DFT results

| Crystal | Space group | Theory | Result |
|---|---|---|---|
| K4Au7Ge2 | R-3m | DFT (r2SCAN) | nearest neighbours (Au–Ge) 2.44 Å; nearest neighbours (Au–Au) 2.77 Å; nearest neighbours (K–Au) 3.45 Å |
| Na3Ni2FeO6 | C2/m | r2SCAN+U | nearest neighbours (Ni–O) 1.91 Å; nearest neighbours (Fe–O) 2.00 Å; nearest neighbours (Na–O) 2.28 Å |
| Cr₂F₇ | Imma | hybrid DFT (HSE06) | sizes of the largest moments within atomic spheres (Cr) 2.42 μB |
| barium pyroborate | Immm | hybrid DFT (HSE06) | calculated band gap 4.55 eV |
| vanadium(III) oxyfluoride | Ama2 | r2SCAN+U shifted to the HSE06 gap | calculated onset above band gap 0.00 eV; onset of direct absorption at 10 per μm 2.41 eV; direct absorption at 589 nm 0.00 per μm; efficiency of an ideal solar cell 0.5 μm thick by direct absorption 19.5 % |
| La₆Au₃N₂ | I4/mmm | DFT (r2SCAN) | states at the Fermi level 1.06 per eV per atom |
| TiRhPt₂ | P4/mmm | DFT (r2SCAN) | electrons per atom (filled shells, Ti 3d) 2.7; band centre from the Fermi level (filled shells, Ti 3d) -2.93 eV; electrons per atom (filled shells, Rh 4d) 8.3; band centre from the Fermi level (filled shells, Rh 4d) -2.83 eV; electrons per atom (filled shells, Pt 5d) 8.9; band centre from the Fermi level (filled shells, Pt 5d) -4.04 eV |
| ScPd₂In₂ | R3̄m | DFT (r2SCAN) | permittivity at 633 nm (ε1) -3.2; permittivity at 633 nm (ε2) 19 |
| Y₅Zr₄ | I4/mmm | DFT (r2SCAN) | net moment 0.00 μB/atom |
| Ba₂SrGa | P4/mmm | DFT (r2SCAN) | shear modulus 10.2 GPa; Young's modulus 25.0 GPa; Poisson ratio 0.23; density 3.81 g/cm³; hydrostatic bulk modulus 14.9 GPa; universal anisotropy index 0.28 |
| Sc₄Pd₇Ge₆ | Im3̄m | DFT (r2SCAN) | reflectance (450 nm) 42 %; reflectance (550 nm) 49 %; reflectance (633 nm) 57 %; reflectance (650 nm) 59 % |
| C10H11ClCuN4O | P-1 | r2SCAN+rVV10 | mean electron mass 42.00 m_e |
| ScHf₂AlC | P4/mmm | DFT (r2SCAN) | field gradient Vzz (Sc) -9.90 ×10²¹ V/m²; field gradient's asymmetry (Sc) 0.00; quadrupole coupling size (Sc) 52.7 MHz; highest NQR line (Sc) 11.3 MHz; field gradient Vzz (Hf) -62.5 ×10²¹ V/m²; field gradient's asymmetry (Hf) 0.19 |
| CsHg₂ | Imma | DFT (r2SCAN) | unscreened plasma energy of free electrons 2.76 eV; least unscreened plasma energy over polarisations 2.49 eV; lowest plasmon 6.22 eV; sunlight absorbed by an opaque piece 62 %; daylight through a 10 nm film 64 %; width of hyperbolic range 0.00 eV |
| C₁₀H₁₀CuN₂O₄ | P1̄ | hybrid DFT (HSE06) | sizes of the largest moments within atomic spheres (Cu) 0.75 μB |
| C₅H₇ClNO₄PZn | P2₁/c | r2SCAN+rVV10 | mean Bader charge (Cl) -0.70 e |